Computed values

[r2SCAN] SrZrGeO5 in C2/c: high-frequency dielectric constant ε∞ (r2SCAN) = 3.61
[r2SCAN] Zn2TaN3 in P6_3mc: G = 61 GPa, modulus of elasticity = 162 GPa
[r²SCAN+rVV10] PbIF in P4/nmm: heat of formation = -1.7 eV/atom
[HSE06+D3] Al2SbAs in I-42d: net magnetization = 0.0 μ_B/atom
[HSE06] brownmillerite-type Sr2In2O5: calculated smallest direct band-gap energy Eg,dir = 2.36 eV, calculated band-gap energy (incl. SOC) = 2.35 eV, ρ = 5.75 g/cm³, signed distance to the hull of all other phases (positive above) = 28 meV atom⁻¹
[RPBE] SrCdGa3 (112) surface in I-4m2 (remark: relaxed again to a volume 9% larger than its try's): H adsorption energy (RPBE) = -0.06 eV
[HSE06] Ba(OH)2·3H2O in Pnma: calculated smallest direct band-gap energy Eg,dir = 6.62 eV
[r2SCAN] Ti2MoZn in P4/mmm: volume = 16 Å³/atom